DFT results

Sb2 Si1 Zn1(110) (I-42d), slab thickness = 12.8 Å by r2SCAN => average nearest-neighbour interatomic distance 2.580 Å, film thickness measured between the outermost atomic centers 11.62 Å, minimum nearest-neighbour distance 2.485 Å
Ba2Pd4As3Bi (C222), Cu substituting for Pd (site 2 of 3), 1 in 12 by HSE06 => mean density of states in a window of roughly ±0.4 eV centred on EF 0.415 states/eV per atom
Ge4 Ir1 La2 Ni3 (Cmm2), substitutional As on the Ge site (As_Ge) (next to 2 Ir and 2 Ni), 1 out of 12 by r²SCAN+SOC (remark: doubtful: it includes the strain energy of another functional's geometry) => energy of substitution -0.3 eV
Ge9 Si5 (Cm), neutral Si monovacancy (V_Si) (site 4 of 5), 42-atom host supercell by HSE06 => calculated maximum gap around the Fermi energy 0.293 eV, calculated gap between the highest occupied and lowest unoccupied levels 0.000 eV
Mo2 N3 Zr1 (P6_3/mcm), substitutional W on the Mo site (W_Mo), 1 out of 12 by PBEsol => mean density of states in a window of roughly ±0.4 eV centred on EF 0.439 states/eV per atom
Ba4 Hf1 O8 Zr1 (Cmmm) by PBEsol => heat of formation -3.2 eV atom⁻¹
B2 F8 Mg1 (C2/m) by r²SCAN+D3(BJ) => mean atomic volume 11 A^3/atom
As4 Ga1 In3 (Amm2) by PET-OMat-S+D3(BJ) (machine-learned potential) => heat of formation -0.1 eV atom⁻¹